Compound  Space group  Theory  E_onset (direct absorption, α = 1/μm) [eV]  Calculated onset energy in excess of the band gap E_g [eV]  E_onset (direct absorption, α = 10/μm) [eV]  Optical absorption coefficient for vertical transitions at a wavelength of 589 nm [per μm]  Maximum theoretical PV efficiency for a 0.5-micrometer-thick absorber (direct absorption only) [%]
CdH4N12P6  Cmce, #64  r2SCAN shifted to the HSE06 gap  5.79  0.15  6.14  0.00  0.0
BrO4WY  C2/m, #12  r2SCAN shifted to the HSE06 gap  4.25  0.90  5.28  0.00  0.1
CdCl2-type cadmium bromide  R-3m, #166  r2SCAN+rVV10 shifted to the HSE06 gap  4.27  0.25  4.95  0.00  0.0
B2Ca3N4  C2/m, #12  r2SCAN shifted to the HSE06 gap  4.39  0.48  4.81  0.00  0.0